* CH$_{2}$CO* on Ir(111): rev-vdW-DF2 (remark: this method missed its lab check on binding energies) Gibbs free energy change on adsorption (harmonic) at 200 °C and 10 Pa -0.44 eV, Gibbs free energy change on adsorption (harmonic) at 300 °C and 10 Pa -0.16 eV, Gibbs free energy change on adsorption (harmonic) at 400 °C and 10 Pa 0.12 eV
* Si(100)-2×1 surface saturated with H–Si–Si–OH dimers, all oriented the same way within a row, C atom (bonded to 3 H and Al; one of 2 alike) of intact adsorbed AlMe2Cl, adsorbed at a surface density of 0.85 × 10¹⁴ per cm²: r²SCAN+rVV10 smallest bond length d(C–H) 1.09 Å, maximum bond distance r$_{max}$(C–H) 1.10 Å, r(C-Al) 1.95 Å, height above the topmost non-hydrogen atom of the adsorbate-free surface 2.9 Å
* oxygen vacancy with incorporated hydrogen near the interface between amorphous HfO$_{2}$ and the amorphous SiO$_{2}$ beneath it, distance from interface 1 into the amorphous HfO$_{2}$: 0.3 Å: hybrid DFT (HSE06) (remark: one site in one model; its depth differs with its charge; not checked against measurements) E$_{bind}$ of H (isolated-atom reference, positive = stable against loss of the atom), E$_{F}$ at the amorphous HfO$_{2}$ CBM 4.05 eV
* clean Ru(0001), reaction [C2H5O]* + Hf(OtBu)4 → OtBu* + [C2H5O]Hf(OtBu)3 (Hf(OtBu)4 = tetrakis(tert-butoxo)hafnium) at a full inhibitor layer of ethanol (bound by EtOH → C2H5O* + ½ H2; 5.7 per nm²), less one molecule per cell,, in-plane cell area 1.57 nm², pressure of the gas 10 Pa: transition-state theory on optB88-vdW//r²SCAN+rVV10 (remark: not checked against measurements; an unconfirmed saddle; with estimated vibrations) base-10 logarithm of the unimolecular rate constant from the adsorbed state in s⁻¹ at 250 °C -7.6